DFT results

DFT (PBEsol) run on Ti5Nb2N7 (C2/m), C2/m configuration, 33% heteroatomic pairs (remark: doubtful: it includes the strain energy of another functional's geometry) finished: energy relative to the C2/m order with 48% unlike pairs = 1.897 meV/atom